Calculated properties

At the perturbation theory (r²SCAN) level, SnCu2BaTe2Se2 in No. 152 (temperature: 600, bands: hse06, carriers: electrons, doping: 19) shows an electronic contribution to the dielectric constant as entered in AMSET of 10.9. At the r²SCAN level, SnCdAg2Se4 in No. 31 shows a ΔE_f of -0.42 eV/atom. Measurements on SnCdAg2Se4 (orthorhombic, Cmc21) find a formation enthalpy of -300.8 kJ/mol, or -0.3897 eV/atom (298 K, EMF).